Simulation summary

ZnInAlTe3Se [P1, #1], p-type carriers; HSE06 + SOC; Seebeck coefficient at 300 K (doping 1e+18 per cm³) 396 μV/K; Seebeck coefficient at 300 K (doping 1e+19 per cm³) 210 μV/K; Seebeck coefficient at 300 K (doping 1e+20 per cm³) 91 μV/K; Seebeck coefficient at 300 K (doping 1e+21 per cm³) 52 μV/K
PbSbF7 [P-1, #2], free carriers (electrons); r²SCAN + SOC; Seebeck coefficient at 300 K (doping 1e+18 per cm³) -529 μV/K; Seebeck coefficient at 300 K (doping 1e+19 per cm³) -333 μV/K; Seebeck coefficient at 300 K (doping 1e+20 per cm³) -156 μV/K; Seebeck coefficient at 300 K (doping 1e+21 per cm³) -38 μV/K
C14H24Ag2F4O4S4 [P-1], holes; r²SCAN + SOC; Seebeck coefficient at 300 K (doping 1e+18 per cm³) 659 μV/K; Seebeck coefficient at 300 K (doping 1e+19 per cm³) 460 μV/K; Seebeck coefficient at 300 K (doping 1e+20 per cm³) 263 μV/K; Seebeck coefficient at 300 K (doping 1e+21 per cm³) 70 μV/K
barium platinum fluoride (BaPtF) [R-3m, #166], p-type carriers; r²SCAN + SOC (remark: The undoped crystal's own electrons and holes change the coefficient by 10 μV/K or more up to 10¹⁹ per cm³ at 600 K and up to 10²⁰ at 900 K, and the second set's often at heavier doping and lower temperature too. Those values, of which some even have their sign reversed, hang on the gap, and on giving electrons and holes the same relaxation time. r2SCAN usually makes a gap too narrow. HSE06 gives these bands a gap of 0.75 eV); Seebeck coefficient at 300 K (doping 1e+18 per cm³) 758 μV/K; Seebeck coefficient at 300 K (doping 1e+19 per cm³) 560 μV/K; Seebeck coefficient at 300 K (doping 1e+20 per cm³) 361 μV/K; Seebeck coefficient at 300 K (doping 1e+21 per cm³) 161 μV/K
Li2PO2N [Cmc21], electrons; HSE06 + SOC; Seebeck coefficient at 300 K (doping 1e+18 per cm³) -426 μV/K; Seebeck coefficient at 300 K (doping 1e+19 per cm³) -233 μV/K; Seebeck coefficient at 300 K (doping 1e+20 per cm³) -80 μV/K
Ba2Y3Si2O8F5 [Pba2, #32], free carriers (electrons); HSE06 + SOC; Seebeck coefficient at 300 K (doping 1e+18 per cm³) -414 μV/K; Seebeck coefficient at 300 K (doping 1e+19 per cm³) -222 μV/K; Seebeck coefficient at 300 K (doping 1e+20 per cm³) -75 μV/K
CuIn5Se4S4 [P-42m, #111], p-type carriers; HSE06 + SOC; Seebeck coefficient at 300 K (doping 1e+18 per cm³) 644 μV/K; Seebeck coefficient at 300 K (doping 1e+19 per cm³) 448 μV/K; Seebeck coefficient at 300 K (doping 1e+20 per cm³) 264 μV/K; Seebeck coefficient at 300 K (doping 1e+21 per cm³) 122 μV/K
K3BAs2 [C2/c, #15], p-type carriers; r²SCAN + SOC; Seebeck coefficient at 300 K (doping 1e+18 per cm³) 521 μV/K; Seebeck coefficient at 300 K (doping 1e+19 per cm³) 325 μV/K; Seebeck coefficient at 300 K (doping 1e+20 per cm³) 152 μV/K; Seebeck coefficient at 300 K (doping 1e+21 per cm³) 65 μV/K
churchite-(Y) (YPO4·2H2O), p-type carriers; r²SCAN + SOC (remark: The holes are so heavy that they may hop rather than move in bands, which the calculation assumes); Seebeck coefficient at 300 K (doping 1e+18 per cm³) 789 μV/K; Seebeck coefficient at 300 K (doping 1e+19 per cm³) 590 μV/K; Seebeck coefficient at 300 K (doping 1e+20 per cm³) 393 μV/K; Seebeck coefficient at 300 K (doping 1e+21 per cm³) 202 μV/K
zinc platinum oxide (Zn2PtO4) [P4_322, #95], p-type carriers; r²SCAN + SOC (remark: The holes are so heavy that they may hop rather than move in bands, which the calculation assumes); Seebeck coefficient at 300 K (doping 1e+18 per cm³) 677 μV/K; Seebeck coefficient at 300 K (doping 1e+19 per cm³) 479 μV/K; Seebeck coefficient at 300 K (doping 1e+20 per cm³) 285 μV/K; Seebeck coefficient at 300 K (doping 1e+21 per cm³) 118 μV/K
Cs2KAl3F12 [R-3m], holes; r²SCAN + SOC (remark: The holes are so heavy that they may hop rather than move in bands, which the calculation assumes); Seebeck coefficient at 300 K (doping 1e+18 per cm³) 868 μV/K; Seebeck coefficient at 300 K (doping 1e+19 per cm³) 670 μV/K; Seebeck coefficient at 300 K (doping 1e+20 per cm³) 472 μV/K; Seebeck coefficient at 300 K (doping 1e+21 per cm³) 273 μV/K
strontium bismuth fluoride (SrBiF5) [C2/c, #15], p-type carriers; HSE06 + SOC; Seebeck coefficient at 300 K (doping 1e+18 per cm³) 628 μV/K; Seebeck coefficient at 300 K (doping 1e+19 per cm³) 430 μV/K; Seebeck coefficient at 300 K (doping 1e+20 per cm³) 232 μV/K; Seebeck coefficient at 300 K (doping 1e+21 per cm³) 55 μV/K
rubidium palladium hydride (Rb3PdH5) [P4/mbm, #127], free carriers (electrons); HSE06 + SOC; Seebeck coefficient at 300 K (doping 1e+18 per cm³) -644 μV/K; Seebeck coefficient at 300 K (doping 1e+19 per cm³) -446 μV/K; Seebeck coefficient at 300 K (doping 1e+20 per cm³) -253 μV/K; Seebeck coefficient at 300 K (doping 1e+21 per cm³) -94 μV/K
C3H5LiO2 [P2_1/c, #14], free carriers (electrons); HSE06 + SOC; Seebeck coefficient at 300 K (doping 1e+18 per cm³) -652 μV/K; Seebeck coefficient at 300 K (doping 1e+19 per cm³) -454 μV/K; Seebeck coefficient at 300 K (doping 1e+20 per cm³) -255 μV/K; Seebeck coefficient at 300 K (doping 1e+21 per cm³) -68 μV/K
Ag3NbS4 [P-43m], holes; HSE06 + SOC; Seebeck coefficient at 300 K (doping 1e+18 per cm³) 556 μV/K; Seebeck coefficient at 300 K (doping 1e+19 per cm³) 364 μV/K; Seebeck coefficient at 300 K (doping 1e+20 per cm³) 200 μV/K; Seebeck coefficient at 300 K (doping 1e+21 per cm³) 73 μV/K
barium silver gold selenide (BaAgAuSe2) [Cmme, #67], free carriers (electrons); r²SCAN + SOC (remark: The undoped crystal's own electrons and holes change the coefficient by 10 μV/K or more up to 10¹⁸ per cm³ at 900 K, and the second set's often at heavier doping and lower temperature too. Those values hang on the gap, and on giving electrons and holes the same relaxation time. r2SCAN usually makes a gap too narrow. HSE06 gives these bands a gap of 1.26 eV); Seebeck coefficient at 300 K (doping 1e+18 per cm³) -499 μV/K; Seebeck coefficient at 300 K (doping 1e+19 per cm³) -304 μV/K; Seebeck coefficient at 300 K (doping 1e+20 per cm³) -130 μV/K; Seebeck coefficient at 300 K (doping 1e+21 per cm³) -48 μV/K
La3Si3Cl2 [C2/m, #12], free carriers (electrons); r²SCAN + SOC (remark: The undoped crystal's own electrons and holes change the coefficient by 10 μV/K or more up to 10²¹ per cm³ at 300 K, up to 10²¹ at 600 K and up to 10²¹ at 900 K, and the second set's often at heavier doping and lower temperature too. Those values hang on the overlap, and on giving electrons and holes the same relaxation time. r2SCAN can close a real gap. HSE06 gives these bands no gap); Seebeck coefficient at 300 K (doping 1e+18 per cm³) -6 μV/K; Seebeck coefficient at 300 K (doping 1e+19 per cm³) -6 μV/K; Seebeck coefficient at 300 K (doping 1e+20 per cm³) -6 μV/K; Seebeck coefficient at 300 K (doping 1e+21 per cm³) -5 μV/K
Ge2TeS2 [Cc, #9], free carriers (electrons); HSE06 + SOC; Seebeck coefficient at 300 K (doping 1e+18 per cm³) -568 μV/K; Seebeck coefficient at 300 K (doping 1e+19 per cm³) -373 μV/K; Seebeck coefficient at 300 K (doping 1e+20 per cm³) -198 μV/K; Seebeck coefficient at 300 K (doping 1e+21 per cm³) -63 μV/K
Sm(OH)2Cl [Pnma, #62], p-type carriers; r²SCAN + SOC; Seebeck coefficient at 300 K (doping 1e+18 per cm³) 584 μV/K; Seebeck coefficient at 300 K (doping 1e+19 per cm³) 387 μV/K; Seebeck coefficient at 300 K (doping 1e+20 per cm³) 204 μV/K; Seebeck coefficient at 300 K (doping 1e+21 per cm³) 80 μV/K
magnesium cadmium zinc telluride (MgCdZn2Te4) [I-42m, #121], free carriers (electrons); r²SCAN + SOC; Seebeck coefficient at 300 K (doping 1e+18 per cm³) -242 μV/K; Seebeck coefficient at 300 K (doping 1e+19 per cm³) -87 μV/K; Seebeck coefficient at 300 K (doping 1e+20 per cm³) -47 μV/K
kukharenkoite-(La) (Ba2La(CO3)3F), p-type carriers; HSE06 + SOC; Seebeck coefficient at 300 K (doping 1e+18 per cm³) 606 μV/K; Seebeck coefficient at 300 K (doping 1e+19 per cm³) 408 μV/K; Seebeck coefficient at 300 K (doping 1e+20 per cm³) 210 μV/K; Seebeck coefficient at 300 K (doping 1e+21 per cm³) 42 μV/K
Hg3Te2Cl2 [I2_13, #199], p-type carriers; r²SCAN + SOC; Seebeck coefficient at 300 K (doping 1e+18 per cm³) 743 μV/K; Seebeck coefficient at 300 K (doping 1e+19 per cm³) 544 μV/K; Seebeck coefficient at 300 K (doping 1e+20 per cm³) 347 μV/K; Seebeck coefficient at 300 K (doping 1e+21 per cm³) 157 μV/K
zirconium titanium platinum antimonide (ZrTi2Pt4Sb4) [I-42m, #121], p-type carriers; HSE06 + SOC; Seebeck coefficient at 300 K (doping 1e+18 per cm³) 600 μV/K; Seebeck coefficient at 300 K (doping 1e+19 per cm³) 403 μV/K; Seebeck coefficient at 300 K (doping 1e+20 per cm³) 218 μV/K; Seebeck coefficient at 300 K (doping 1e+21 per cm³) 89 μV/K
silver aluminum selenide (AgAlSe2) [P-4m2, #115], p-type carriers; HSE06 + SOC; Seebeck coefficient at 300 K (doping 1e+18 per cm³) 517 μV/K; Seebeck coefficient at 300 K (doping 1e+19 per cm³) 333 μV/K; Seebeck coefficient at 300 K (doping 1e+20 per cm³) 196 μV/K; Seebeck coefficient at 300 K (doping 1e+21 per cm³) 103 μV/K
RbAl(NH2)4 [P4/n, #85], p-type carriers; HSE06 + SOC (remark: The holes are so heavy that they may hop rather than move in bands, which the calculation assumes); Seebeck coefficient at 300 K (doping 1e+18 per cm³) 759 μV/K; Seebeck coefficient at 300 K (doping 1e+19 per cm³) 561 μV/K; Seebeck coefficient at 300 K (doping 1e+20 per cm³) 362 μV/K; Seebeck coefficient at 300 K (doping 1e+21 per cm³) 164 μV/K
calcium magnesium antimonide (Ca2MgSb2) [Cmc2_1, #36], p-type carriers; r²SCAN + SOC (remark: The undoped crystal's own electrons and holes change the coefficient by 10 μV/K or more up to 10¹⁸ per cm³ at 900 K, and the second set's often at heavier doping and lower temperature too. Those values hang on the gap, and on giving electrons and holes the same relaxation time. r2SCAN usually makes a gap too narrow. HSE06 gives these bands a gap of 0.85 eV); Seebeck coefficient at 300 K (doping 1e+18 per cm³) 368 μV/K; Seebeck coefficient at 300 K (doping 1e+19 per cm³) 182 μV/K; Seebeck coefficient at 300 K (doping 1e+20 per cm³) 63 μV/K; Seebeck coefficient at 300 K (doping 1e+21 per cm³) 24 μV/K
Si, free carriers (electrons); HSE06 + SOC; Seebeck coefficient at 300 K (doping 1e+18 per cm³) -500 μV/K; Seebeck coefficient at 300 K (doping 1e+19 per cm³) -305 μV/K; Seebeck coefficient at 300 K (doping 1e+20 per cm³) -129 μV/K; Seebeck coefficient at 300 K (doping 1e+21 per cm³) -45 μV/K
NaGeTaO5 [C2/c, #15], p-type carriers; r²SCAN + SOC (remark: The holes are so heavy that they may hop rather than move in bands, which the calculation assumes); Seebeck coefficient at 300 K (doping 1e+18 per cm³) 757 μV/K; Seebeck coefficient at 300 K (doping 1e+19 per cm³) 559 μV/K; Seebeck coefficient at 300 K (doping 1e+20 per cm³) 361 μV/K; Seebeck coefficient at 300 K (doping 1e+21 per cm³) 168 μV/K
CsLi2(NH2)3 [Cmcm], electrons; r²SCAN + SOC; Seebeck coefficient at 300 K (doping 1e+18 per cm³) -399 μV/K; Seebeck coefficient at 300 K (doping 1e+19 per cm³) -209 μV/K; Seebeck coefficient at 300 K (doping 1e+20 per cm³) -67 μV/K
BaAu2SnSeS3 [P1, #1], free carriers (electrons); HSE06 + SOC; Seebeck coefficient at 300 K (doping 1e+18 per cm³) -375 μV/K; Seebeck coefficient at 300 K (doping 1e+19 per cm³) -187 μV/K; Seebeck coefficient at 300 K (doping 1e+20 per cm³) -57 μV/K; Seebeck coefficient at 300 K (doping 1e+21 per cm³) -47 μV/K
barium gold phosphide (BaAuP) [P6_3/mmc, #194], free carriers (electrons); r²SCAN + SOC (remark: The undoped crystal's own electrons and holes change the coefficient by 10 μV/K or more up to 10²⁰ per cm³ at 300 K, up to 10²⁰ at 600 K and up to 10²¹ at 900 K, and the second set's often at heavier doping and lower temperature too. Those values hang on the overlap, and on giving electrons and holes the same relaxation time. r2SCAN can close a real gap); Seebeck coefficient at 300 K (doping 1e+18 per cm³) -28 μV/K; Seebeck coefficient at 300 K (doping 1e+19 per cm³) -29 μV/K; Seebeck coefficient at 300 K (doping 1e+20 per cm³) -35 μV/K; Seebeck coefficient at 300 K (doping 1e+21 per cm³) -32 μV/K
Al2O3 [Pbcn], holes; r²SCAN + SOC; Seebeck coefficient at 300 K (doping 1e+18 per cm³) 643 μV/K; Seebeck coefficient at 300 K (doping 1e+19 per cm³) 446 μV/K; Seebeck coefficient at 300 K (doping 1e+20 per cm³) 260 μV/K; Seebeck coefficient at 300 K (doping 1e+21 per cm³) 133 μV/K